Simulation summary

We ran r2SCAN on SnPb3Se2Te2 [R3m] (remark: doubtful: it includes the strain energy of another functional's geometry) and found that its E_f is -0.52 eV atom⁻¹.
We ran rVV10 on Sn3Te5Se [R3] and found that its E_f is -0.15 eV atom⁻¹.
When cubic VRhGe [F-43m, #216] is calculated with PET-OMat-S (machine-learned potential), the E_f is -0.40 eV atom⁻¹.
We ran PBEsol on triclinic Li2MgGeSeS3 [P1, #1] and found that its E_f is -1.01 eV atom⁻¹.
We ran PET-OMAD-S (machine-learned potential) on tetragonal Zn5Se2Te3 [I-4m2, #119] and found that its E_f is -0.49 eV atom⁻¹.
When Mg5Y3 [I4/mmm] is calculated with HSE06 (remark: doubtful: it includes the strain energy of another functional's geometry), the E_f is -0.12 eV atom⁻¹.
We ran OFR2 on monoclinic Fr2Na3Cl5 [C2/m, #12] and found that its E_f is -1.94 eV atom⁻¹.
We ran PBEsol on rhombohedral Sc2InS [R-3m, #166] and found that its E_f is -1.26 eV atom⁻¹.
We ran HSE06 on trigonal Mn2RuC6P6 [P-31m, #162] (remark: not the ground state) and found that its E_f is 0.99 eV atom⁻¹.
When orthorhombic K2Au2Se3S [Amm2, #38] is calculated with r2SCAN+D3(BJ) (remark: doubtful: it includes the strain energy of another functional's geometry), the E_f is -0.69 eV atom⁻¹.
We ran r2SCAN+SOC on orthorhombic Sc2ZrAgCu2Al3 [Amm2, #38] and found that its E_f is -0.43 eV atom⁻¹.
We ran PBEsol on Fr2AsOCl4F [I4mm] and found that its E_f is -1.47 eV atom⁻¹.
We ran PET-MAD-S 1.6+D3(BJ) (machine-learned potential) on RbTaF6 [Fm-3m] and found that its E_f is -3.50 eV atom⁻¹.
We ran vdW-DF2 on cubic Be2Si [Fm-3m, #225] and found that its E_f is 0.29 eV atom⁻¹.
We ran r2SCAN+SOC on trigonal SrMg2Bi2 [P-3m1, #164] and found that its E_f is -0.73 eV atom⁻¹.
When triclinic HfZr3O8 [P1, #1] is calculated with PBEsol, the E_f is -3.53 eV atom⁻¹.
We ran HSE06 on Ni2Zn2Ge [P-3m1] (remark: doubtful: it includes the strain energy of another functional's geometry) and found that its E_f is -0.24 eV atom⁻¹.
We ran MACE-MPA-0 (machine-learned potential) on FePt2Ni [P4/mmm] and found that its E_f is -0.21 eV atom⁻¹.
We ran r2SCAN on monoclinic K4Au4SeS3 [Pm, #6] and found that its E_f is -0.87 eV atom⁻¹.
When Au10SnGe [P-1] is calculated with vdW-DF-cx (remark: doubtful: it includes the strain energy of another functional's geometry), the E_f is 0.00 eV atom⁻¹.
When cubic TaMo3 [Fm-3m, #225] is calculated with RPA@r2SCAN, the E_f is -0.12 eV atom⁻¹.
When monoclinic RbKAgP [P2_1/m, #11] is calculated with r2SCAN+rVV10, the E_f is -0.42 eV atom⁻¹.
When tetragonal SrLiZn [P4/nmm, #129] is calculated with PET-OMat-S (machine-learned potential), the E_f is -0.14 eV atom⁻¹.
When monoclinic TiMoS3Se [Cm, #8] is calculated with HSE06 (remark: doubtful: it includes the strain energy of another functional's geometry), the E_f is -0.92 eV atom⁻¹.